First-principles data

SrTcO$_{3}$ (#62), gap: HSE06, wavelength: 355, period: 100, width: 30, height: 150 by Meep, on r2SCAN with the gap of HSE06 => ER of the wire-grid polarizer (WGP) at 355 nm 31.8 dB, WGP transmittance at 355 nm 63 %